{"compound": "gas-phase ion-pair formation e⁻ + Ru(dmbd)(CO)3 → Ru(dmbd)(CO)2⁻ + CO⁺ + e⁻", "system": "dmbd: 2,3-dimethylbutadiene", "method": "r²SCAN-D4//ωB97X-D3(BJ)", "remark": "not checked against measurements", "reaction threshold energy from thermochemistry at 0 K [eV]": 14.38}